DFT results

r²SCAN run on amorphous InGaZnO4, Zn atom (bonded to 4 O; 3.40 Å from the defect) at an O vacancy holding one H (charge -1; as H on metal; the missing O was bonded to 2 In, 1 Ga and 1 Zn; nearest metals In at 2.1 Å, Ga at 2.1 Å, Zn at 2.2 Å, In at 2.3 Å and Zn at 3.3 Å) (remark: such values missed their lab check; a learned potential made the glass; it may ionize in a larger cell; metals trap two of the electrons, and in HSE06 such forms are almost never as stable as charge +1) finished: quadrupole coupling C_Q of ⁶⁷Zn = -17.6 MHz, field-gradient asymmetry η = 0.77